Calculated properties

r2SCAN meta-GGA predicts that amorphous Si85Al15 oxide (remark: a learned potential made the glass) has a calculated Eg including tail states of 5.05 eV.